Computed values

[r²SCAN] Zn2La2O2Te2Se (001) surface (I-4m2): surface energy per unit area = 0.61 J/m^2
[r²SCAN] Os2IrO6 (103) surface (P42/mnm): surface energy per unit area = 1.74 J/m^2
[HSE] Zn2PBr (I-42d): magnetic moment = 0.00 Bohr magnetons per atom
[r²SCAN] La4Sb3H3 (I-43d): average volume per atom = 23.2 Å³/atom
[r²SCAN] CoWSi (Pnma): theoretical electronic band gap = 0.00 eV
[GGA-PBEsol] MnSr4O6 (R-3c): crystal density = 5.39 g/cm3, energy relative to competing phases = 28 meV/atom
[HSE] ScAgSi2O6 (C2/c), neutral vacancy on the O sublattice: vacancy-induced change in total magnetic moment = 0.00 μ_B
[r²SCAN] W3Hf5O19 (100) surface (P-1), on: cation: adsorption energy E_ads of H2O on a surface metal or metalloid cation = -1.24 eV, adsorption energy E_ads of NH3 on a surface metal or metalloid cation = -1.56 eV, adsorption energy difference (H2O minus NH3) at a metal or metalloid cation site = 0.32 eV
[HSE] bixbyite Nd2O3 (remark: 4f moments left out): magnetic moment = 0.00 Bohr magnetons per atom
[GW (G0W0 from r²SCAN)] MgCsP (P4/nmm), start: r²SCAN: theoretical electronic band gap = 2.53 eV
[rev-vdW-DF2] Ta6PdBiSe (P4mm): magnetic moment = 0.00 Bohr magnetons per atom
[r²SCAN] Zr2Cu2Zn15 (R-3m), interstitial H: single-atom hydrogen binding energy in the host = -0.26 eV, effective volume of one added hydrogen atom = 1.7 Å3, total magnetic moment of the cell with one extra H atom relative to the pristine cell = 0.00 μ_B
[r²SCAN+U] GaMnSbO6 (P42nm): average volume per atom = 10.2 Å³/atom
[r²SCAN] Rh3Mn2Sb (0001) surface (P-3m1): vacuum work function = 3.78 eV
[r²SCAN+rVV10] NaC4Bi2Se (P2/m): enthalpy of formation = -0.21 eV atom⁻¹
[r²SCAN] Cs2KHgInTeS3 (P21/c): enthalpy of formation = -1.04 eV atom⁻¹
[r²SCAN] BeRuTi2 (P4/mmm): average volume per atom = 13.6 Å³/atom
[r²SCAN+rVV10] Sc8ZnMg3Se16 (R3m): average volume per atom = 24.4 Å³/atom
[r²SCAN] AlMn4V3 (Im-3m): crystal density = 6.14 g/cm3, energy relative to competing phases = -11 meV/atom, E_coh = 4.12 eV atom⁻¹, density of states at the Fermi energy = 0.35 per eV per atom
[r²SCAN] W4Ti3C7 (P63/mmc): ωp,min over all directions = 0.35 eV, largest plasma energy ħω_p along any direction = 2.56 eV, Drude plasma frequency for E ∥ a = 2.56 eV, plasma frequency for light polarized along b = 2.56 eV, unscreened plasma frequency along c = 0.35 eV, √⟨v_F²⟩ = 5.48 10⁵ m/s
[r²SCAN] ZnBe3Te4 (P-4m2): average volume per atom = 24.1 Å³/atom
[band alignment (HSE06, as a correction to r²SCAN)] Bi6MgO20P4 (-111) surface (P-1), against: InP (remark: the crystal distorts in a learned potential): HSE06 CBO vs. InP = 1.92 eV, hole barrier height Φh from InP (HSE06) = 1.54 eV, HSE06 limiting barrier height from InP at the most stable surface = 1.54 eV
[r²SCAN+rVV10] V3O5 (011) surface (Cmcm): surface energy per unit area = 1.19 J/m^2
[the study of doping limits (r²SCAN+rVV10, against HSE06's band edges)] GeS (Cmcm): p-type dopability limit above the valence band edge = -1.05 eV
[r²SCAN] SnLa3O6 (R-3): B0 = 116 GPa
[r²SCANh] W3Ba4S7 (Fm-3m): theoretical Eg^dir = 1.60 eV, theoretical band-gap energy (incl. SOC) = 1.57 eV, crystal density = 5.98 g/cm3, energy relative to competing phases = 176 meV/atom
[r²SCAN] Al2Zn2Ru3 (I4/mmm): crystal density = 8.63 g/cm3, E_coh = 4.53 eV atom⁻¹, density of states at the Fermi energy = 0.705 per eV per atom
[r²SCAN] Na2CuZnAl3Si2 (Imm2): crystal density = 3.09 g/cm3, E_coh = 3.21 eV atom⁻¹, density of states at the Fermi energy = 0.175 per eV per atom
[r²SCAN+U+rVV10] CuFe3P4O16 (Pm): magnetic moment = 0.12 Bohr magnetons per atom
[r²SCAN] NbCrO4 (I41md): maximum local magnetic moment = 2.37 μ_B, magnetization = 0.00 T, ferromagnetic stabilization energy relative to the lowest competing magnetic order = -3 meV per magnetic atom
[r²SCAN] Tc3V2Ti (Cmmm): B0 = 251 GPa
[r²SCAN] Au2CuTi3 (021) surface (Pmma): vacuum work function = 3.81 eV